DFT results

When SiH4 adsorbed on the hydroxylated monoclinic HfO2 (001) surface (7.6 bridging OH/nm²) (adsorbed as the whole molecule, 0.95 per square nanometre) is calculated with r²SCAN+rVV10, the shortest nonbonded H···Hf distance between adsorbate H and surface Hf is 2.76 Å and the largest adsorption-induced change in Si-H bond length is 0.013 Å.